Calculated properties

## NbRuIrMo (Pmmm)
SCAN results
density of states N(E) averaged over approximately EF ± 0.2 eV: 0.935 states/eV per atom
average Fermi velocity: 5.488 10⁵ m/s

## CdSc2SiN4 (I-42m), at 10 GPa
DFT-r2SCAN results
a-axis lattice constant: 4.797 Å
c-axis length: 8.625 Å
density ρ: 4.793 g/cm3
⟨dNN⟩: 1.880 Å
avg. NN distance at the Sc site (4 neighbors): 2.058 Å

## Al3AsSb2 (P3m1), at 1 GPa
DFT-r2SCAN results
volumetric strain: -1.578 %

## Ti5Mo3 (Im-3m)
DFT-PBEsol results
remark: without LO-TO splitting
highest phonon wavenumber at q = 0 (without LO–TO splitting): 268 cm-1

## SrMgAg2 (R-3m)
DFT-PBEsol results
remark: without LO-TO splitting
highest phonon wavenumber at q = 0 (without LO–TO splitting): 253 cm-1

## Zr6C2B (P-31m)
MACE-MPA-0 (machine-learned potential) results
single-crystal elastic constant C44: 32.53 GPa
isotropic Poisson ratio (VRH): 0.298

## BaSrSi (Pnma)
DFT-r2SCAN results
density ρ: 3.873 g/cm3
⟨dNN⟩: 3.284 Å
a-axis lattice constant: 8.596 Å
b: 5.251 Å
c-axis length: 9.612 Å
avg. NN distance at the Sr site (4 neighbors): 3.244 Å

## InB4PSb4 (I-4)
DFT-HSE06 results
ΔEf: 0.3 eV/atom

## ordered WSe0.25S0.75Te (Pm)
r2SCAN+rVV10 results
remark: doubtful
electron effective mass: 0.62 m_0

## K4HClBr2 (P2/m)
DFT-HSE06 results
ΔEf: -1.5 eV/atom

## lithium peroxide (C2/m), at 3 GPa
DFT-PBEsol results
longest Li bond length in the first coordination shell: 2.015 Å
volumetric strain: -3.824 %

## Al5P3NSb (R3m)
PET-OMat-S (machine-learned potential) results
single-crystal elastic constant C44: 34.03 GPa
isotropic Poisson ratio (VRH): 0.328
HV (empirical estimate): 4.449 GPa
aggregate compressional wave velocity VP: 6.203 km s⁻¹
transverse acoustic velocity vT in polycrystalline form: 3.136 km s⁻¹
Debye temperature from elastic constants: 384.6 K

## CdI2-type hafnium disulfide, +2% uniaxial strain along [1-100]
HSE06+D3(BJ) results
calculated VBM–CBM gap: 1.8 eV
measured: unstrained HfS2 (P-3m1): band gap 1.96 eV

## rock salt strontium selenide, -3.6% biaxial strain in the (001) plane
AM05 results
calculated VBM–CBM gap: 1.9 eV
measured: unstrained SrSe (NaCl type, Fm-3m): band gap 3.81 eV (single crystal, 2 K, indirect, X conduction band to Γ valence band)

## ordered Si0.5Ge0.25Sn0.25 (Fmm2), at 2 GPa
DFT-HSE06 results
calculated minimum direct band gap: 0.726 eV

## LaW2Si2C (P4/mmm)
DFT-r2SCAN results
density of states N(E) averaged over approximately EF ± 0.2 eV: 0.366 states/eV per atom
Drude plasma energy ħω_p averaged over directions: 4.044 eV
basal-plane Drude plasma energy ħω_p: 4.315 eV
intraband plasma frequency ωp (E ∥ c): 3.441 eV
ρ × λ (directional average): 16.27 10⁻¹⁶ Ω m²
in-plane ρλ product: 14.76 10⁻¹⁶ Ω m²

## Cs3F2Cl (P-3m1)
MGGAC results
remark: doubtful
orientationally averaged effective hole mass (harmonic average): 4.450 m_0

## NiCu2In4 (R-3m), +2% biaxial strain in the (0001) plane
DFT-r2SCAN results
average volume per atom: 20 Å³/atom

## LaGeS (P4/nmm)
DFT-PBEsol results
ΔEf: -1.4 eV/atom

## Cd3Pt4Cu (I4/mmm)
PET-OMAD-S (machine-learned potential) results
softest optical mode frequency at q = 0 (negative if unstable): 70.64 cm-1

## beta-TaNO, +0.8% biaxial strain in the (010) plane
DFT-r2SCAN results
longest O bond length in the first coordination shell: 2.168 Å
strain along the (010) plane normal: -0.545 %

## ordered Ba2PI0.5Br0.5 (P2/m)
LC-ωPBE results
average volume per atom: 39 Å³/atom

## Ag2HgGeS2Te2 (Fmm2)
SOGGA results
average volume per atom: 26 Å³/atom

## ordered Hg0.4Zn0.6S0.4Te0.6 (Imm2), +2% uniaxial strain along [100]
DFT-HSE06 results
average volume per atom: 28 Å³/atom